Simulation summary

Ag2ZnGeTe4 (No. 82) (temperature: 600, carriers: electrons, doping: 19) was studied in AMSET, without screening, in r²SCAN with spin-orbit coupling, where its S (AMSET, n_e = 10¹⁹ cm⁻³, T = 600 K) equals -227 uV/K.
Cd5TeS4 (No. 82) (temperature: 600, bands: hse06, carriers: electrons, doping: 19) was studied in AMSET without the carriers' screening of phonons (r²SCAN's bands fitted to HSE06's, with spin-orbit coupling), where its S (AMSET, n_e = 10¹⁹ cm⁻³, T = 600 K) equals -164 uV/K, its (S²σ)_max (n-type, T = 600 K, AMSET) equals 3.5 μW/(cm K²), its maximum n-type power factor along the best axis at 600 K (AMSET) equals 3.5 μW/(cm K²), its best-to-worst-axis S²σ ratio at 600 K from AMSET, at the electron concentration that maximizes the best-axis S²σ equals 1.0 and its ZT at optimal n-type doping (T = 600 K, assumed κ_L) equals 0.18.
Ag2In2Te3S (No. 5) (temperature: 600, bands: hse06, carriers: electrons, doping: 19) was studied in AMSET without the carriers' screening of phonons (r²SCAN's bands fitted to HSE06's, with spin-orbit coupling), where its S (AMSET, n_e = 10¹⁹ cm⁻³, T = 600 K) equals -136 uV/K, its maximum n-type power factor along the best axis at 600 K (AMSET) equals 6.3 μW/(cm K²) and its best-to-worst-axis S²σ ratio at 600 K from AMSET, at the electron concentration that maximizes the best-axis S²σ equals 1.2.
Ga2SiTe (No. 122) was studied in AMSET without the carriers' screening of phonons (r²SCAN's bands fitted to HSE06's, with spin-orbit coupling), where its S (AMSET, n_e = 10¹⁹ cm⁻³, T = 600 K) equals -429 uV/K, its Fröhlich scattering rate for electrons in the pristine material at 600 K equals 31.2 per ps, its relative contribution of polar optical phonons to electron scattering in the pure crystal at 600 K equals 73 % and its electrical conductivity at an electron concentration of 10¹⁹ cm⁻³ and 600 K (AMSET) equals 169 S/cm.